Compound  Symmetry  System  Theory  Remark  Work function [eV]  experimental value
Ag2Cu7  I4/mmm  (110) surface, 7.7 Å film  r2SCAN+SOC  -  4.50  -
BaMnRhP2  No. 119  (100) facet, slab thickness = 5.9 Å  HISS  doubtful  3.44  -
Ca2NiCuSn4  Amm2  (010) surface, 10.9 Å film  r2SCAN+rVV10  -  3.90  -
ThIrBi  -  (110) film, t ≈ 7 Å, outermost Th atoms replaced with Sc  mBEEF  -  4.11  -
InAu2SbBi2  -  (11-20) film, thickness t ≈ 9 Å (ordered-cell indices), Sn substitution at the outermost In sites  HSE  -  4.27  -
TaAu2Cu  -  (110) film, about 8 Å thick, with Pd for the outermost Au  HISS+SOC  -  4.27  -
SrAu2In  No. 194  (10-10) facet, slab thickness = 12.4 Å  r2SCAN+SOC  -  3.23  -
Zr2ZnN  No. 63  (100) facet, slab thickness = 8.1 Å  GGA-PBEsol  -  3.22  -
Si5CGe4  No. 8  (010) facet, slab thickness = 5.6 Å  LDA  doubtful  4.96  -
Sc2RhPd  P4/mmm  (110) surface, 11.3 Å film  WC  -  3.86  -
MoCo3  No. 59  (100) facet, slab thickness = 6.0 Å  r2SCAN+rVV10  doubtful  4.87  -
ZrNb2WN4  No. 156  (11-20) facet, slab thickness = 7.4 Å  BLYP  -  3.23  -
MoPd3  R-3m  (10-10) surface, 7.9 Å film  r2SCAN+rVV10+SOC  -  4.76  -
HfZr4Zn  No. 123  (101) facet, slab thickness = 12.2 Å  GGA-PBEsol  -  3.51  -
Ti3In2  R-3m  (0001) surface, 4.9 Å film  HSE12s  doubtful  4.35  -
SrMgPtGa2  No. 44  (100) facet, slab thickness = 8.7 Å  TM  -  3.63  -
TiIr4Al5  No. 123  (110) facet, slab thickness = 6.2 Å  GGA-PBEsol  -  4.85  -
CaY3  -  (0001) film, ~11 Å slab cut parallel to {0001} of the hexagonal parent structure, with La occupying the outermost Ca sites  LDA  -  3.59  -
Ta5W  No. 123  (110) facet, slab thickness = 9.2 Å  vdW-DF3-opt1  -  4.90  -
Ca4Sb2N  I4/mmm  (100) surface, 9.5 Å film  GGA-PBEsol  -  3.95  -
rutile WO2  -  (101) facet, slab thickness = 7.1 Å  r²SCAN  -  3.91  WO2 (P21/c): work function = 4.95 eV
MoCo2Ni  No. 119  (100) facet, slab thickness = 5.3 Å  r²SCAN  -  4.60  -
Ca2YGa6  -  (10-10) film, ~13 Å thick ({11-20} of the parent hexagonal lattice), outermost Ca replaced by Cd  r²SCAN  -  4.64  -
Sc7Rh2Se2  Imm2  (010) surface, 21.0 Å film  HISS  -  3.60  -
AuCu2  No. 141  (001) facet, slab thickness = 11.5 Å  GGA-PBEsol  -  4.95  -
Ag3Cu  No. 123  (110) facet, slab thickness = 8.0 Å  MS1  -  4.14  -
Pd8Cu2In  C2/m  (100) surface, 6.6 Å film  r²SCAN  -  4.77  -
W2Co3Ni3  No. 155  (10-10) facet, slab thickness = 3.9 Å  r²SCAN  -  4.75  -
VPd  No. 129  (100) facet, slab thickness = 18.3 Å  r²SCAN  doubtful: a missing or small moment may come from starting with too little spin, or none  4.15  -
ScNiCu  No. 107  (110) facet, slab thickness = 11.3 Å  r²SCAN  -  3.64  -
Cu3Al2  No. 166  (10-11) facet, slab thickness = 7.0 Å  r²SCAN  -  4.29  -
YZrAs  No. 129  (100) facet, slab thickness = 8.1 Å  vdW-DF-cx  -  3.66  -